DFT results

DFT (PBE) gives the (100) facet of IrPtGe2 in Pmn2_1, no. 31 (7.3 Å film) (remark: doubtful: it includes the strain energy of another functional's geometry) an E_surf of 1.5 J m⁻².
DFT (PBE) predicts that Mg3Al3Cd in Cm, no. 8 (remark: doubtful: it includes the strain energy of another functional's geometry) has a formation energy referenced to the C2/m phases of Mg3Al4 and Mg3Cd4 of 13.84 meV/atom.
DFT (PBE) gives NiCuAl in F-43m, no. 216 a volume of 14 A^3/atom.
DFT-LDA gives the (11-20) facet of NiGe in R-3m, no. 166 (7.0 Å film) an E_surf of 1.1 J m⁻².
DFT (r2SCAN) predicts that an In-for-Pb substitution in PX-phase PbTiO3 (1 in 8) has a calculated largest spacing between adjacent energy levels near the Fermi level of 1.351 eV and a calculated energy separation between the highest filled and lowest empty states of 0.952 eV.
DFT (PBE) predicts that the (11-20) facet of 6R-CaSi2 (9.7 Å film) has a density of electronic states g(E) within roughly 0.2 eV on either side of the Fermi level of 0.347 states/eV per atom.
DFT (PBEsol) gives the (110) surface of MnFe2Ni3 in Pmmm (4.0 Å film) an average nearest-neighbor distance of 2.368 Å, a slab thickness between the outermost nuclei of 2.450 Å and a shortest interatomic distance d_min of 2.349 Å.
r²SCAN+rVV10 predicts that a neutral Pb vacancy in SnPb2Si3Ge6 in P31m (36-atom cell) has a maximum local spin moment of 0.000 μB.